Calculated properties

At the r2SCAN+rVV10 level, the reaction MoCl5 → MoCl4* + Cl* on clean Ru(0001) surface (lateral cell area: 1.01 nm²) shows a dTS(Mo–Cl) of the bond cleaved in the reaction of 3.09 Å, a lower bound on ν_imag of the transition state of 118 cm^-1 and a zero-point correction to the TS energy referenced to the separated reactants of 0.01 eV. According to r2SCAN+rVV10, the reaction MoO2Cl* → MoO2* + Cl* (further dissociation; following MoO2Cl2 → MoO2Cl* + Cl*; the grafted Mo is bonded to three Rh of the surface) on Rh(111) clean surface (0.99 nm² slab cell) (remark: r2SCAN+rVV10's magnetism here may be an artefact) has a d(Mo–Cl) at the TS (bond cleaved) of 2.93 Å and a lower bound on the magnitude of the imaginary frequency at the transition state of 110 cm^-1.